Calculated properties

Q: What does WC give for Sr2CdO2Br2 [C2/m] (remark: doubtful)?
A: The direction-averaged hole mass m_h (harmonic mean) is 1.957 m₀.

Task: estimate the vdW-DF-C09 result for Ta₂ZrTiN₄ [Cmmm] (cell parameters taken from Hf₂ZrTiN₄) (remark: doubtful: the k-mesh, or the interpolation on it, may be too coarse).
Answer: average DOS within approximately ±0.2 eV of the Fermi level 0.406 states/eV per atom

Task: estimate the PBEsol+DMFT result for ScSbCo2O6 [R3] (remark: not the ground state).
Answer: largest paramagnetic-state d-shell local moment at long times 2.880 Bohr magnetons and largest instantaneous d-shell magnetic moment 2.904 Bohr magnetons

Q: What does r2SCAN+D4 give for Mg₆TeS₅ [Cm] (remark: doubtful: it includes the strain energy of another functional's geometry)?
A: The MgTe–MgS mixing energy (F4̄3m endmembers as reference) is 24.66 meV per atom.

Q: What does r2SCAN give for HfMnFeP2 [F222]?
A: The volume is 12.7 A^3/atom.

Task: estimate the r2SCAN result for BaPdTe₂ [I4̄m2].
Answer: lowest optical phonon frequency at Γ (imaginary shown as negative) 48.93 1/cm

Task: estimate the DD-RSH-CAM result for Mg₂ZnO₃ [Immm] (under +2.4% shear between [010] and [100]).
Answer: computed VBM–CBM gap 6.42 eV

Task: estimate the optB86b-vdW result for YTi₂ [R3̄m] (cell parameters taken from YSc₂).
Answer: computed VBM–CBM gap 0.00 eV

Task: estimate the PET-MAD-S 1.6 (machine-learned potential) result for Pb2Sn2HgSe5 [Cm].
Answer: heat of formation -0.48 eV atom⁻¹

Q: What does MACE-MPA-0 (machine-learned potential) give for WPtAu [I4mm]?
A: The lowest optical phonon frequency at Γ (imaginary shown as negative) is 70.28 1/cm.

Task: estimate the HSE06 result for IrCuAl₂ [P6₃mc].
Answer: average DOS within approximately ±0.2 eV of the Fermi level 0.362 states/eV per atom

Q: What does PBEsol+DMFT give for Ni₂GaAl [P4/mmm]?
A: The largest paramagnetic-state d-shell local moment at long times is 0.039 Bohr magnetons, the largest instantaneous d-shell magnetic moment is 0.942 Bohr magnetons and the quasiparticle mass enhancement is 1.176.

Task: estimate the r2SCAN result for rhombohedral Ca3SiO5 [R3m] (+1% uniaxial strain along [0001], other dimensions held) (remark: without LO-TO splitting).
Answer: highest Γ-point phonon frequency 961 1/cm

Task: estimate the PBEsol result for SrAgLiGe₂ [I4̄m2] (cell parameters taken from SrAgCuGe₂).
Answer: average DOS within approximately ±0.2 eV of the Fermi level 0.338 states/eV per atom

Task: estimate the PET-OMat-S+D3(BJ) (machine-learned potential) result for RuAsP [Pmn2₁].
Answer: arithmetic mean of the Voigt and Reuss shear moduli 119.1 GPa, VRH-averaged elastic modulus E 291.8 GPa, Voigt-Reuss-Hill Poisson ratio ν_VRH 0.225, polycrystalline longitudinal sound velocity 6.720 km/s, polycrystalline shear wave velocity 4.001 km/s and Debye temperature Θ_D from the average sound velocity 530.0 K

Task: estimate the HSE06 result for Rb₂NaZrOF₅ [I4mm].
Answer: volume 16.9 A^3/atom